Compound; Symmetry; Case; Method; Distance between the Si-Si neighbours that the load stretches most (at 0% shear strain) [Å]; Distance between the Si-Si neighbours that the load stretches most (at 1.4% shear strain) [Å]; Distance between the Si-Si neighbours that the load stretches most (at 3.5% shear strain) [Å]; Distance between the Si-Si neighbours that the load stretches most (at 7% shear strain) [Å]; Distance between the Si-Si neighbours that the load stretches most (at 10.5% shear strain) [Å]; Distance between the Si-Si neighbours that the load stretches most (at 14% shear strain) [Å]
TiSi₂; P6₂22; C40 structure, (0001)[011̄0] shear, all other stress components relaxed; r2SCAN; 2.552; 2.557; 2.565; 2.582; 2.605; 2.638